Calculated properties

At the PBEsol on r2SCAN geometries level, Rh diffusing by the vacancy mechanism in Mo3Si (#223) (Mo-site substitutional–vacancy pair, vacancy also on the Mo site) (remark: the same calculation in r2SCAN missed its lab check; an upper bound) shows an activation energy of diffusion at a fixed vacancy concentration of 2.18 eV.
At the optB86b-vdW on r2SCAN geometries level, vanadium diffusing by the vacancy mechanism in RuAl (#221) (V substituting for Ru together with an Ru vacancy as the initial state, whose lowest-energy solute-vacancy complex places V on an Al site) (remark: the same calculation in r2SCAN missed its lab check; an upper bound) shows an activation energy of diffusion at a fixed vacancy concentration of 1.56 eV.
According to RPBE on r2SCAN geometries, Zr diffusing by the vacancy mechanism in Ni3Si (#221) (Ni-site substitutional–vacancy pair, vacancy also on the Ni site) (remark: the same calculation in r2SCAN missed its lab check) has an activation energy of diffusion at a fixed vacancy concentration of 0.49 eV.
At the optB86b-vdW on r2SCAN geometries level, Ge migration by the vacancy mechanism in Ni2Al3 (P-3m1) (on Al's site, paired with a vacancy of Al) (remark: the same calculation in r2SCAN missed its lab check; an upper bound) shows an activation energy of diffusion at a fixed vacancy concentration of 0.53 eV.
At the r2SCAN meta-GGA level, La diffusing by the vacancy mechanism in IrAl (#221) (Ir-site substitutional–vacancy pair, vacancy also on the Ir site) (remark: this method missed its lab check; the ideal crystal is unstable in this method; may not be converged with the cell's size; an upper bound) shows an activation energy of diffusion at a fixed vacancy concentration of 3.14 eV.
At the PBEsol on r2SCAN geometries level, In diffusing by the vacancy mechanism in Ta2AlC (#194) (Al-site substitutional–vacancy pair, vacancy also on the Al site) (remark: the same calculation in r2SCAN missed its lab check) shows an activation energy of diffusion at a fixed vacancy concentration of 0.57 eV.
According to RPBE on r2SCAN geometries, Ir diffusing by the vacancy mechanism in TiAlN2 (#141) (atomically ordered alloy, impurity substituting for nitrogen and paired with a vacant nitrogen site) (remark: the same calculation in r2SCAN missed its lab check) has an activation energy of diffusion at a fixed vacancy concentration of 2.14 eV.
At the r2SCAN meta-GGA level, Si migration by the vacancy mechanism in MoP (P-6m2) (on Mo's site, paired with a vacancy of Mo) (remark: this method missed its lab check; a structure wasn't relaxed in its final electronic state) shows an activation energy of diffusion at a fixed vacancy concentration of 2.84 eV.
At the RPBE on r2SCAN geometries level, Fe diffusing by the vacancy mechanism in RuSi (#221) (Si-site substitutional–vacancy pair, vacancy also on the Si site) (remark: the same calculation in r2SCAN missed its lab check) shows an activation energy of diffusion at a fixed vacancy concentration of 2.85 eV.
At the PBEsol on r2SCAN geometries level, Zr diffusing by the vacancy mechanism in Ni2Si (#62) (Ni sublattice, paired with V_Ni, lattice parameters b < a < c) (remark: the same calculation in r2SCAN missed its lab check; an upper bound) shows an activation energy of diffusion at a fixed vacancy concentration of 1.39 eV.
According to r2SCAN meta-GGA, Zn diffusing by the vacancy mechanism in Ti3SiC2 (#194) (Si-site substitutional–vacancy pair, vacancy also on the Si site) (remark: this method missed its lab check) has an activation energy of diffusion at a fixed vacancy concentration of 0.84 eV.
At the optB86b-vdW on r2SCAN geometries level, Pd migration by the vacancy mechanism in NbN (P-6m2) (on Nb's site, paired with a vacancy of Nb) (remark: the same calculation in r2SCAN missed its lab check) shows an activation energy of diffusion at a fixed vacancy concentration of 2.09 eV.
According to r2SCAN meta-GGA, Rh diffusing by the vacancy mechanism in MoN (#62) (substituting for Mo, with an Mo vacancy partner, cell setting b < c < a) (remark: this method missed its lab check; the perfect host can distort, which makes this less sure) has an activation energy of diffusion at a fixed vacancy concentration of 2.15 eV.
According to PBEsol on r2SCAN geometries, Ca diffusing by the vacancy mechanism in NbAl3 (#139) (Al-site substitutional–vacancy pair, vacancy also on the Al site) (remark: the same calculation in r2SCAN missed its lab check) has an activation energy of diffusion at a fixed vacancy concentration of 1.34 eV.
According to RPBE on r2SCAN geometries, Mg diffusing by the vacancy mechanism in Ti2CN (#141) (atomically ordered alloy, impurity substituting for titanium and paired with a vacant titanium site) (remark: the same calculation in r2SCAN missed its lab check) has an activation energy of diffusion at a fixed vacancy concentration of 4.13 eV.
According to r2SCAN meta-GGA, Cd migration by the vacancy mechanism in Ta2N (P-31m) (on Ta's site, paired with a vacancy of Ta) (remark: this method missed its lab check) has an activation energy of diffusion at a fixed vacancy concentration of 3.51 eV.
According to r2SCAN meta-GGA, Ir diffusing by the vacancy mechanism in WSi2 (#139) (W-site substitutional–vacancy pair, vacancy also on the W site) (remark: this method missed its lab check; may not be converged with the cell's size; an upper bound) has an activation energy of diffusion at a fixed vacancy concentration of 6.49 eV.
At the RPBE on r2SCAN geometries level, Ga migration by the vacancy mechanism in Ru2Al3 (I4/mmm) (on Ru's site, paired with a vacancy of Ru) (remark: the same calculation in r2SCAN missed its lab check; an upper bound) shows an activation energy of diffusion at a fixed vacancy concentration of 2.67 eV.
At the r2SCAN meta-GGA level, Mg diffusing by the vacancy mechanism in MoSi2 (#139) (Si-site substitutional–vacancy pair, vacancy also on the Si site) (remark: this method missed its lab check; may not be converged with the cell's size) shows an activation energy of diffusion at a fixed vacancy concentration of 1.01 eV.
At the RPBE on r2SCAN geometries level, Cu diffusing by the vacancy mechanism in RhSi (#62) (Rh sublattice, paired with V_Rh, lattice parameters b < a < c) (remark: the same calculation in r2SCAN missed its lab check; an upper bound) shows an activation energy of diffusion at a fixed vacancy concentration of 2.36 eV.
According to optB86b-vdW on r2SCAN geometries, Si migration by the vacancy mechanism in NbB2 (P6/mmm) (on Nb's site, paired with a vacancy of Nb) (remark: the same calculation in r2SCAN missed its lab check; a structure wasn't relaxed in its final electronic state; an upper bound) has an activation energy of diffusion at a fixed vacancy concentration of 3.60 eV.
According to PBEsol on r2SCAN geometries, Ta diffusing by the vacancy mechanism in Nb2N (#162) (Nb-site substitutional–vacancy pair, vacancy also on the Nb site) (remark: the same calculation in r2SCAN missed its lab check) has an activation energy of diffusion at a fixed vacancy concentration of 3.47 eV.
According to RPBE on r2SCAN geometries, Os diffusing by the vacancy mechanism in VN (#187) (N-site substitutional–vacancy pair, vacancy also on the N site) (remark: the same calculation in r2SCAN missed its lab check) has an activation energy of diffusion at a fixed vacancy concentration of 1.82 eV.
At the optB86b-vdW on r2SCAN geometries level, Hf diffusing by the vacancy mechanism in TiSi (#62) (substituting for Ti, with an Ti vacancy partner, cell setting b < c < a) (remark: the same calculation in r2SCAN missed its lab check) shows an activation energy of diffusion at a fixed vacancy concentration of 3.38 eV.
According to optB86b-vdW on r2SCAN geometries, Y diffusing by the vacancy mechanism in NiAl (#221) (Al-site substitutional–vacancy pair, vacancy also on the Al site) (remark: the same calculation in r2SCAN missed its lab check) has an activation energy of diffusion at a fixed vacancy concentration of 1.39 eV.
According to r2SCAN meta-GGA, Ga diffusing by the vacancy mechanism in TiN (#225) (N-site substitutional–vacancy pair, vacancy also on the N site) (remark: this method missed its lab check) has an activation energy of diffusion at a fixed vacancy concentration of 2.94 eV.
At the RPBE on r2SCAN geometries level, Co diffusing by the vacancy mechanism in NbSi2 (#180) (Si-site substitutional–vacancy pair, vacancy also on the Si site) (remark: the same calculation in r2SCAN missed its lab check) shows an activation energy of diffusion at a fixed vacancy concentration of 0.52 eV.
At the PBEsol on r2SCAN geometries level, Bi diffusing by the vacancy mechanism in Ti2AlC (#194) (Al-site substitutional–vacancy pair, vacancy also on the Al site) (remark: the same calculation in r2SCAN missed its lab check) shows an activation energy of diffusion at a fixed vacancy concentration of 0.63 eV.